Calculated properties

Mg2SeTe (space group P4/mmm), (110) surface, 17.1 Å film by mBEEF -> calculated band gap E$_{g}$ 1.58 eV
Cd$_{5}$HgS$_{3}$TeSe$_{2}$ (space group #8) by r2SCAN0 -> calculated band gap E$_{g}$ 1.96 eV
LaAsS (space group #62), (010) surface plane, 7.9 Å film by HSE06 -> calculated band gap E$_{g}$ 0.38 eV
Ca$_{3}$MgSO$_{3}$ (space group #38) by mBJ -> calculated band gap E$_{g}$ 4.53 eV